Calculated properties

| formula | symmetry | method | remark | alloy formation enthalpy from the Pn-3m parent compounds Ag2O and Ag2S [meV/atom] |
|---|---|---|---|---|
| Ag8S3O | F-43m, cubic | r2SCAN+D3(BJ)-ATM | doubtful: the cell and its end members may not have kept one structure | 30.73 |
| Ag8SO3 | F-43m, cubic | DFT (LDA) | doubtful: the cell and its end members may not have kept one structure | 33.49 |
| Ag4SO | P-43m | SevenNet-l3i5 (machine-learned potential) | - | 45.72 |